## Al2 As1 Ga1 N2 [P3m1], biaxially strained by +1.5% in the (10-10) plane
LDA results
calculated E_g: 0.00 eV

## C2 N4 Si1 [Pn-3m], biaxially strained by +2.4% in the (111) plane
evGW@r2SCAN results
calculated E_g: 7.33 eV

## Lu6ZnIn2 [P-62m]
PBEsol results
calculated E_g: 0.00 eV

## SnC [P63/mmc]
GW (G0W0@r2SCAN) results
calculated E_g: 0.30 eV

## Al1 Mg2 O6 Ta1 [R3]
HSE06 results
calculated E_g: 6.09 eV

## CdRhH6 [R-3]
PBEsol results
calculated E_g: 0.00 eV

## Ag1 As2 Bi3 Te2 [P-4m2]
optPBE-vdW results
calculated E_g: 0.00 eV

## Ir5 Pt1 [Cmmm]
PBEsol results
calculated E_g: 0.00 eV

## Ca1 Sr1 Te4 [P4/nbm], uniaxially strained by -0.8% along [110]
HSEsol results
calculated E_g: 0.68 eV

## Ge1 La1 Pd2 Sb1 [P4/nmm]
vdW-DF3-opt1 results
calculated E_g: 0.00 eV

## Ge1 Mg3 O8 Sn4 [Pm], at a pressure of 3 GPa
HSE06 results
calculated E_g: 0.82 eV

## α-quartz SiO2
HSE06@PBE results
calculated E_g: 7.67 eV
experiment: band gap = 9.0 eV (quartz, approximate)

## Ge2 Hf2 V1 [P4/mbm]
BEEF-vdW results
calculated E_g: 0.00 eV

## Cu6 O8 Sn1 [Fm-3m], at a pressure of 6 GPa
r2SCAN results
calculated E_g: 0.00 eV

## Ag1 Al2 Cu2 Ni3 [Pmmm], keeping the Pt3AgCu2Al2 lattice
HSE06 results
calculated E_g: 0.00 eV

## S3 Se1 Sn2 [C2/m], (001)-plane biaxial strain: +2%, cell clamped out of plane
r2SCAN+D3(BJ) results
calculated E_g: 1.10 eV

## C1 Hf1 Mn1 [P-62m]
HSE03 results
calculated E_g: 0.00 eV

## Mg1 S1 Te3 Zn3 [Amm2], uniaxially strained by +2% along [100]
HSE06 results
calculated E_g: 1.40 eV

## In3 Mn1 Ni2 [P4/mmm], at a pressure of 3 GPa
PBEsol+DMFT results
calculated E_g: 0.00 eV

## Cd2 Se1 Te1 [P3m1], biaxially strained by +1% in the (11-20) plane
HSE06 results
calculated E_g: 0.94 eV

## NbV7B8 [C2]
r2SCAN results
calculated E_g: 0.00 eV

## Fe1 Pt1 Se4 [P21/c], keeping the FeNiSe4 lattice
PBEsol results
calculated E_g: 0.00 eV

## Ge1 Nb1 Ta1 [I4/mmm]
WC results
calculated E_g: 0.00 eV

## B2 NiTi, at a pressure of 16 GPa
HSE03 results
calculated E_g: 0.00 eV
experiment: NiTi (austenite, Pm-3m) at ambient pressure: band gap = 0 eV (metallic, no gap)